{"compound": "amorphous Si3N4 with 4.3 NH2 and 4.3 NH per nm²", "system": "HfCl4 adsorbed on a full inhibitor layer of 2,2,6,6-tetramethyl-3,5-heptanedione (enol) (bound by Hthd + NH2* → C11H19O2* + NH3; 1.7 per nm²), less one molecule per cell,, 1.16 nm² cell", "method": "transition-state theory on ωB97M-V//r2SCAN+rVV10", "remark": "not checked against measurements; one patch of a glass that a learned potential made; the reference layer relaxed to a lower form; the slab has a lower form; with estimated vibrations", "Arrhenius desorption activation energy of the intact molecule at 250 °C [eV]": 2.24, "log10 k_des (k_des in s⁻¹) for desorption of the intact molecule at 150 °C": -8.7, "log10 k_des (k_des in s⁻¹) for desorption of the intact molecule at 250 °C": -3.6, "log10 k_des (k_des in s⁻¹) for desorption of the intact molecule at 350 °C": -0.1}
{"compound": "amorphous SiO2 surface with an OH density of 4.1 nm⁻²", "system": "HfCl4 adsorbed on a full inhibitor layer of CF3COOH (bound by CF3COOH + OH* → C2O2F3* + H2O; 3.4 per nm²), less one molecule per cell,, in-plane cell area 1.45 nm²", "method": "transition-state theory on optB88-vdW//r2SCAN+rVV10", "remark": "not checked against measurements; one patch of a glass that a learned potential made; the slab has a lower form; with estimated vibrations", "Arrhenius desorption activation energy of the intact molecule at 250 °C [eV]": 0.90, "log10 k_des (k_des in s⁻¹) for desorption of the intact molecule at 150 °C": 7.1, "log10 k_des (k_des in s⁻¹) for desorption of the intact molecule at 250 °C": 9.1, "log10 k_des (k_des in s⁻¹) for desorption of the intact molecule at 350 °C": 10.5}
{"compound": "W(110), with half a layer of O in threefold hollows (2×1)", "system": "tetrakis(dimethylamido)hafnium adsorbed, 1.13 nm² cell", "method": "transition-state theory on rev-vdW-DF2//r2SCAN+rVV10", "remark": "not checked against measurements; the adsorbed molecule has a nearly broken bond", "Arrhenius desorption activation energy of the intact molecule at 250 °C [eV]": 2.31, "log10 k_des (k_des in s⁻¹) for desorption of the intact molecule at 150 °C": -3.4, "log10 k_des (k_des in s⁻¹) for desorption of the intact molecule at 250 °C": 1.8, "log10 k_des (k_des in s⁻¹) for desorption of the intact molecule at 350 °C": 5.4, "log10 k_des (k_des in s⁻¹) for desorption of the intact molecule at 450 °C": 7.9}